First-principles data

compound	system	theory	remark	IR band intensity per simulation cell (electric field along the surface normal) [km/mol]
low-cristobalite SiO2(101) (single-silanol coverage: 4.9 nm⁻²)	band of the O-H stretch of weakly hydrogen-bonded OH bonded to Si (2 modes per cell) at the reacting site after the step O-H* + Si(nPr)Cl3 → O-Si(nPr)Cl2* + HCl, 1.6 nm² cell	rev-vdW-DF2	not checked against measurements; the product may have lower forms	150